DFT results

r2SCAN+D3(BJ)-ATM predicts that a P_{In}[0] center (site 1 of 2) in ordered In0.5Ga0.5P (P-4m2, No. 115) (32-atom cell, from the pure elements) (remark: doubtful: the cell, or its vacuum, may be too small for this result) has an E_form of 2.46 eV.
r2SCAN+D3(BJ) predicts that the (010) ordered Hf0.5Zr0.5Ge surface (Pmc21, No. 26) (16.0 Å film) has a WF of 3.82 eV.
PBEsol predicts that the (100) PbMgSe2 surface (C2/m, No. 12) (10.1 Å film) has an electron affinity (EA) of 3.85 eV.
r2SCAN+D3(BJ) gives a freestanding sheet of PtHfSe3Te (Cm, No. 8) (1 layer) a heat of formation of -0.74 eV atom⁻¹.
r2SCAN+SOC gives the (110) Pd3PtW2 surface (Pmm2, No. 25) (9.0 Å film) a density of states within about 0.2 eV of the Fermi energy of 0.564 states/eV per atom.
HISS gives S substituting for O (site 2 of 2) in orthorhombic LaGaO3 (Pnma) (1 in 24) a computed largest gap near E_F of 5.499 eV and a computed highest occupied to lowest unoccupied eigenvalue gap of 5.499 eV. In the lab, undoped LaGaO3 (orthorhombic perovskite, Pnma) shows a band gap of 4.4 eV.
r2SCAN predicts that PbSiGe3O9 (P-6c2, No. 188) has an electron band mass of 0.80 m_0.
r2SCAN predicts that a Hf_{Lu} center in SnPdLu (P31m, No. 157) (1 in 9) has an energy of substitution of 0.97 eV.
r2SCAN+SOC gives a V_{Pd}[0] center (next to 2 Au and 10 Pd) in AuPd8 (I4/mmm, No. 139) (27-atom cell) a density of states within about 0.4 eV of the Fermi energy of 1.548 states/eV per atom.
PBEsol predicts that a Te_{Y}[0] center (site 2 of 2) in ZnY6Te3S2 (C2/m, No. 12) (36-atom cell) has a density of states within about 0.4 eV of the Fermi energy of 0.438 states/eV per atom.
MACE-MPA-0+D3(BJ) (machine-learned potential) gives MoWSSe3 (P2/m, No. 10) a heat of formation of -0.72 eV atom⁻¹.
PET-OMat-S (machine-learned potential) predicts that Ni7CoNb4 (P-3m1, No. 164) has a bulk elastic modulus of 198 GPa.
PET-OMAD-S (machine-learned potential) gives Ga2AlInP3Sb (Pm, No. 6) a polycrystalline longitudinal elastic wave velocity v_l of 4.991 km s⁻¹, a transverse elastic wave velocity in the polycrystal of 2.723 km s⁻¹ and a θ_D^el of 315.7 K.
PBEsol+DMFT predicts that a Cl_{F} center (3-fold site) in nickel tetrafluoride (NiF4) (P-1, No. 2) (1 in 28) has a largest persistent d-electron local moment in the paramagnet of 1.934 μ_B and an instantaneous d-shell moment (maximum over sites) of 1.951 μ_B.
HSE06 predicts that an Y_{Hf}[0] center in HfYGe (P4/nmm, No. 129) (24-atom cell) has a density of states within about 0.4 eV of the Fermi energy of 0.554 states/eV per atom.
HSE06 gives the (110) surface of Sc4RhPd3 (P4/mmm) (4.5 Å film) a WF of 3.39 eV.
r2SCAN+D3(BJ)-ATM predicts that the (010) surface of MgSc5Se6 (C2/m) (17.2 Å film) (remark: doubtful: it includes the strain energy of another functional's geometry) has a surface formation energy of 1.07 J/m2.
optB88-vdW gives a V_{W}[0] center (8-fold site) in W6PCl17 (Imm2, No. 44) (24-atom cell) a net magnetic moment of the simulation cell (spin only) of 0.000 μ_B and a highest spin moment of any atom of 0.001 μ_B.
r2SCAN predicts that Ba6Mg6As5PH6 (P31m) has a heat of formation of -0.99 eV atom⁻¹.
MACE-MPA-0 (machine-learned potential) gives GaCoFe (I4mm, No. 107) a lowest zone-center optical phonon frequency (negative if imaginary) of 167.8 cm^-1.
r2SCAN predicts that a neutral Si vacancy in Mo2Si (I4/mcm) (24-atom cell) has a mean outward displacement of first-shell atoms from the defect site of -0.082 Å and a maximum host-atom displacement of 0.101 Å.
SevenNet-0+D3(BJ) (machine-learned potential) gives a N_{O} center in ScBa2AsO6 (Fm-3m, No. 225) (1 in 24) an energy of substitution of 4.55 eV.
PBEsol predicts that GaIn3Zn4Ag4 (P3m1, No. 156) has a density of states within about 0.4 eV of the Fermi energy of 0.335 states/eV per atom, a Γ-point frequency of the computational cell's topmost phonon branch of 178.0 cm^-1 and an energy relative to the composition-weighted average of AgZnGa and AgZnIn in their P3m1 forms of 4.767 meV per atom.
r2SCAN+SOC gives Ga2Nb2Hf (P4/mbm, No. 127) a density of states within about 0.2 eV of the Fermi energy of 0.609 states/eV per atom.
PET-OMat-S+D3(BJ) (machine-learned potential) predicts that a sheet of NaTaBr6 (C2/m) (1 layer) has a cleavage energy of 0.21 J/m2.
PBEsol predicts that the (100) Ni2PtCo surface (I-4m2, No. 119) (7.2 Å film) has a surface formation energy of 2.61 J/m2.
rev-vdW-DF2 predicts that a V_{Al}[0] center (next to 1 As and 3 Sb) in AlGa3As3Sb (R3m, No. 160) (48-atom cell, from the pure elements) (remark: doubtful: it includes the strain energy of another functional's geometry) has an E_form of 1.19 eV.
PET-MAD-S 1.6 (machine-learned potential) gives the (100) PdTa2 surface (P4/nmm, No. 129) (8.2 Å film) a surface formation energy of 2.71 J/m2.
PET-OMat-S (machine-learned potential) predicts that MoWSnSe5S (Cm, No. 8) (remark: doubtful: it includes the strain energy of another functional's geometry) has a heat of formation of -0.35 eV atom⁻¹.
PET-MAD-S 1.6+D3(BJ) (machine-learned potential) predicts that a Ca_{Y}[0] center in AgYCaS3 (P21/m, No. 11) (24-atom cell, from the pure elements) has an E_form of 1.72 eV.
r2SCAN predicts that the (010) surface of silicon carbide (SiC) (Amm2, No. 38) (6.3 Å film) has a WF of 4.51 eV. Measurements on SiC (phase not stated) find a work function of 3.5 eV (effective Richardson value, thermionic emission).
HISS+SOC gives the (100) BiSr4Te2Br surface (I4/mmm, No. 139) (6.6 Å film) an electron affinity (EA) of 2.11 eV.